First-principles data

We ran rSCAN on AlAs2Ga3NP in Cm (remark: doubtful: it includes the strain energy of another functional's geometry) and found that its ΔE_mix vs. I-42m Ga4NPAs2 and I-42m Al4NPAs2 is -1.096 meV/atom.